Compound; Symmetry; Method; Elastic constant C44 [GPa]; Poisson's ratio (Hill average)
BaSrO4; I422; MACE-MPA-0 (machine-learned potential); 11.96; 0.374